When ScNi4H5 [I4/m] is calculated with DFT-r2SCAN, the volume is 7.1 A^3/atom.

We ran r2SCAN+rVV10 on Rb2Au3SiAs [R3m] and found that its volume is 27.7 A^3/atom.

When MgZr2Te [No. 225] is calculated with r2SCAN+rVV10, the volume is 21.9 A^3/atom.

We ran r2SCAN+rVV10 on RbNaTeCl6 [No. 149] and found that its volume is 32.0 A^3/atom.